Calculated properties

At the r2SCAN meta-GGA level, a P_N center in wurtzite GaN (q = 0) (remark: such values missed their lab check, which had only other elements) shows a Ga 2p binding-energy shift from the defect-free crystal in the initial-state approximation (average of 4 atoms 2.2 Å from the defect center) of 0.09 eV, an initial-state shift in Ga 2p core-electron binding energy (ΔCEBE) from its perfect-crystal value, for a single atom 3.2 Å from the defect center of 0.11 eV and an initial-state shift in Ga 2p core-electron binding energy (ΔCEBE) from its perfect-crystal value, for a single atom 3.7 Å from the defect center of 0.05 eV.